DFT results

PBEsol predicts that copper on the manganese site in manganese sulfide in R-3m, rhombohedral (1 in 14) has a lattice parameter a of 3.564 angstrom, a lattice parameter c of 8.618 angstrom, an avg. dopant–NN distance (6 neighbors) of 2.474 angstrom and a relative change in mean atomic volume of -1.438 %.
MEAM (force field) gives PdNi4 in R-3m, rhombohedral a bulk modulus K of 187 GPa.
rSCAN predicts that a film, in (001) orientation, of aluminum (about 10 Å thick, with Ag for the outermost Al) has a workfunction of 4.4 eV.
optB86b-vdW predicts that BiSbNb2Cl16 in C2, monoclinic has an average electron effective mass of 2.30 m0.
SevenNet-0 (machine-learned potential) gives a neutral boron monovacancy (site 12 of 12) in GaB6As in C2, monoclinic (32-atom cell, from the pure elements) a ΔEf of 2.1 eV.
PBE gives a neutral Ga-on-In antisite (site 1 of 2) in In2AlGaO6 in R3 (40-atom cell) a mean outward relaxation of the nearest neighbours around the defect of -0.114 angstrom and a largest host-atom relaxation distance of 0.183 angstrom.
LDA predicts that an isolated sheet of SnSSe in P3m1, trigonal (1 layer) has an average electron effective mass of 0.32 m0.
optB86b-vdW predicts that the cristobalite-like germanium diselenide(110) surface in I-42d, tetragonal (8.2 Å film) has a calculated lowest direct band-gap energy E_dir of 1.498 eV. As measured, bulk GeSe2 (P21/c) has a band gap of 2.5 eV (crystalline).